First-principles data

| compound | space group | system | method | remark | electron affinity (EA) [eV] | experiment |
|---|---|---|---|---|---|---|
| KNO3 phase IV | Pnma | (010) surface, 7.9 Å film | HSE06 | - | 3.06 | - |
| tin platinum sulfide (SnPtS$_{4}$) | No. 12 | sheet, number of layers: 2 | HSE06@PBE | - | 4.80 | - |
| ZrSSe | No. 156 | sheet, layer number N = 1 | HSE06@PBE | - | 4.74 | - |
| TaNbAsP | No. 44 | (010) facet, 3.4 Å slab | PBE | - | 4.75 | - |
| indium gallium aluminum arsenide (InGa$_{2}$Al$_{2}$As$_{5}$) | No. 8 | (010) facet, 8.2 Å slab | PBE+D3 | - | 3.95 | - |
| Al$_{2}$CS | No. 160 | (11$\bar{2}$0) facet, 13.8 Å slab | PBE | - | 3.87 | - |
| zirconium sulfide (ZrS$_{3}$) | - | sheet | vdW-DF2 | - | 5.05 | - |
| magnesium cadmium zinc sulfide (Mg$_{2}$CdZn$_{2}$S$_{5}$) | No. 160 | (11$\bar{2}$0) facet, 3.9 Å slab | PBEsol | - | 3.58 | - |
| wurtzite CdTe | P63mc | (11-20) surface, 4.6 Å film | revPBE+D3(BJ) | - | 2.83 | CdTe (zinc blende, F-43m): electron affinity = 4.28 eV (300 K) |
| wurtzite CdSe | P63mc | (11-20) surface, 4.3 Å film | PBEsol | - | 3.74 | CdSe (P63mc): electron affinity = 4.95 eV (approximate value) |
| magnesium cadmium zinc oxide (MgCdZn$_{2}$O$_{4}$) | No. 156 | (11$\bar{2}$0) facet, 8.3 Å slab | PBEsol | - | 4.55 | - |
| 2H-AlN | - | (11$\bar{2}$0) facet, 4.7 Å slab | r2SCAN | - | 3.08 | AlN (wurtzite, P63mc): electron affinity = 1.9 eV (298 K) |
| Ga3Te2Se | Cm | sheet, 2 layers | r2SCAN+D3(BJ) | doubtful | 3.47 | - |
| cadmium mercury telluride (CdHgTe$_{2}$) | No. 156 | (11$\bar{2}$0) facet, 6.9 Å slab | PBE+D3(BJ) | - | 3.40 | - |
| Bi$_{3}$SbS$_{2}$Te$_{4}$ | No. 8 | (010) facet, 8.4 Å slab | BLYP | - | 3.85 | - |
| SnPbSTe | No. 8 | (010) facet, 4.4 Å slab | r2SCAN | - | 3.39 | - |
| iridarsenite (IrAs$_{2}$) | No. 14 | (010) facet, 6.1 Å slab | r2SCAN | - | 4.59 | - |
| thortveitite-type Mg$_{2}$As$_{2}$O$_{7}$ | - | (110) facet, 15.3 Å slab | revTPSS | - | 3.92 | - |
| t-barium tin tetrafluoride | - | two-dimensional (2D) nanosheet, layer count 1 | PBEsol+D3 | - | 1.46 | - |
| TiS3 | P21/m | sheet, 2 layers | HSE06 | - | 4.72 | - |
| SnPbSeTe | P4/nmm | (100) surface, 6.6 Å film | PBEsol | - | 4.12 | - |
| SnOS | No. 198 | (001) facet, 11.5 Å slab | HSE06@PBE | - | 5.02 | - |
| Ag$_{2}$BrI | No. 160 | (11$\bar{2}$0) facet, 8.9 Å slab | HSE06@PBE | - | 3.90 | - |
| Ga$_{2}$AlSbAs$_{2}$ | No. 44 | (100) facet, 4.1 Å slab | RPBE | - | 3.49 | - |
| MnPS$_{3}$ | No. 12 | sheet, number of layers: 2 | r2SCAN+rVV10 | not the ground state | 4.88 | - |
| hafnium tin sulfide (HfSn$_{4}$S$_{10}$) | No. 12 | sheet, layer number N = 1 | LDA | doubtful: the k-mesh, or the interpolation on it, may be too coarse | 5.88 | - |
| cadmium chloride (CdCl$_{2}$) | - | S$_\text{Cl}$ defect in a sheet, 1 of 24 replaced | r2SCAN | doubtful | 6.66 | - |
| yttrium scandium indium nitride (YScInN$_{3}$) | No. 44 | (010) facet, 7.1 Å slab | r2SCAN+D3(BJ)-ATM | - | 2.34 | - |
| tin sulfide (SnS) | No. 62 | (010) facet, 4.0 Å slab | LDA | - | 4.16 | SnS (Pnma): electron affinity = 3.65 eV (single crystal, 300 K, XPS and IPES) |
| lead cadmium selenide (Pb$_{3}$Cd$_{2}$Se$_{5}$) | No. 12 | (010) facet, 12.0 Å slab | LDA | - | 3.97 | - |
| t-ZrO$_{2}$ | - | (100) facet, 16.3 Å slab | PBE | - | 2.25 | ZrO2 (phase not stated): electron affinity = 2.07 eV |
| SrAgSF | No. 129 | (100) facet, 8.1 Å slab | rev-vdW-DF2 | - | 3.26 | - |